NiAlGe in F-43m, (110) surface, 5.9 Å film by MACE-MPA-0 (machine-learned potential) -> surface energy per unit area 1.2 J m⁻²
silver tetrathioarsenate (100) surface in Pmn2$_{1}$, #31, 11.6 Å thick by DFT (PBEsol) -> surface energy per unit area 0.3 J m⁻²
Li5CuO4 in C2/m, (100) surface, 8.9 Å film by TM (remark: doubtful: it includes the strain energy of another functional's geometry) -> surface energy per unit area 1.7 J m⁻²
Ga4AlN3P2 in C2, (100) surface, 15.4 Å film by PBEsol+D3 (remark: doubtful: it includes the strain energy of another functional's geometry) -> surface energy per unit area 2.2 J m⁻²
beryllium diphosphide (001) surface in P2$_{1}$/c, #14, 10.3 Å thick by r2SCAN meta-GGA -> surface energy per unit area 1.2 J m⁻²
Pb2CdS3 in Cmcm, (001) surface, 5.8 Å film by MS1 (remark: doubtful: it includes the strain energy of another functional's geometry) -> surface energy per unit area 0.1 J m⁻²
Pt1 Y2 (001) surface in Pnma, #62, 17.4 Å thick by WC (remark: doubtful: it includes the strain energy of another functional's geometry) -> surface energy per unit area 1.2 J m⁻²
orthorhombic calcium zirconium trioxide (001) surface in Pnma, #62, 11.1 Å thick by vdW-DF2 (remark: doubtful: it includes the strain energy of another functional's geometry) -> surface energy per unit area 1.2 J m⁻²
Pt3 Rh5 (110) surface in P4/mmm, #123, 5.7 Å thick by HSE06 hybrid DFT (remark: doubtful: it includes the strain energy of another functional's geometry) -> surface energy per unit area 2.3 J m⁻²
C3 Cr2 Hf2 (001) surface in C2/m, #12, 14.5 Å thick by DFT (PBEsol) -> surface energy per unit area 2.4 J m⁻²
Ga2 La1 Sr1 (010) surface in P2$_{1}$/m, #11, 6.5 Å thick by r2SCAN meta-GGA -> surface energy per unit area 0.8 J m⁻²
S1 Zn2 Zr4 (100) surface in C2/m, #12, 8.9 Å thick by vdW-DF3-opt2 (remark: doubtful: it includes the strain energy of another functional's geometry) -> surface energy per unit area 2.0 J m⁻²
Mo2 Ru1 Ti2 (110) surface in I4/mmm, #139, 8.7 Å thick by rMS-RPBEl (remark: doubtful: it includes the strain energy of another functional's geometry) -> surface energy per unit area 2.7 J m⁻²
Hf1 Sc5 Zn6 (010) surface in Cmmm, #65, 14.0 Å thick by DFT (PBEsol) -> surface energy per unit area 1.5 J m⁻²
Nb3 Se4 (0001) surface in P6$_{3}$/m, #176, 6.9 Å thick by PET-OMat-S (machine-learned potential) -> surface energy per unit area 0.9 J m⁻²
Heusler MnFe$_{2}$Ge (110) surface, 4.0 Å thick by SevenNet-l3i5 (machine-learned potential) -> surface energy per unit area 1.6 J m⁻²